Computed values

trigonal ordered In0.5Ga0.5As (P3m1) was studied in PBEsol, where its minimum optical phonon frequency ω_min at the Γ point (imaginary modes negative) equals 35.25 cm-1. Within MACE-MPA-0 (machine-learned potential), rhombohedral rhodium sulfide Rh2S3 (R-3c) (at 6 GPa) is found to have a minimum optical phonon frequency ω_min at the Γ point (imaginary modes negative) of 97.99 cm-1. A two-dimensional crystal of tin platinum selenide SnPtSe4 (under an in-plane biaxial strain of +1%) was studied in PBEsol, where its minimum optical phonon frequency ω_min at the Γ point (imaginary modes negative) equals 77.80 cm-1. trigonal ordered Sn0.5Si0.5O2 (P-3m1) was studied in SevenNet-0 (machine-learned potential), where its minimum optical phonon frequency ω_min at the Γ point (imaginary modes negative) equals -249.5 cm-1.